Compound, Case, Theory, Remark, Result
"hydroxylated monoclinic ZrO2(-111), with 4.5 bridging OH per nm²", "C atom (in C9H17N2O3Zr; bonded to H, O and 2 C; one of 2 alike) of the adsorbed product of the step O-Zr(C5H5)(NMe2)2* + O3 → O-Zr(NMe2)2(C5H5O3)* (earlier: ZrCp(NMe2)3 binds at O-H and loses NMe2 as HNMe2), coverage 0.75 per nm²", r2SCAN+rVV10, the product may have lower forms, "bond length d(C-H) 1.09 angstrom; bond length d(C-O) 1.44 angstrom; minimum C–C bond length 1.51 angstrom; maximum C–C bond length 1.57 angstrom; height along the surface normal, measured from the adsorbate-free slab's topmost heavy atom 3.0 angstrom"
"OH-terminated m-HfO₂(1̄11) (terminal OH: 2.3 nm⁻², bridging OH: 2.3 nm⁻²)", "C atom (bonded to H, 2 C and Co; one of 5 alike) of intact adsorbed CoCp(CO)2, adsorbed at an areal density of 0.76/nm²", r2SCAN+rVV10, a bond of the surface opens, "bond length d(C-H) 1.08 angstrom; minimum C–C bond length 1.42 angstrom; maximum C–C bond length 1.43 angstrom; bond length d(C-Co) 2.09 angstrom; height along the surface normal, measured from the adsorbate-free slab's topmost heavy atom 2.0 angstrom"